Simulation summary

SnCuO2 (P4mm), sheet, 2 layers | PBE+D3(BJ) | vacuum work function 5.12 eV
orthorhombic H4 Li1 N2 Na1(010) surface (Fdd2), 8.4 Å thick film | PBEsol | computed energy band gap 2.33 eV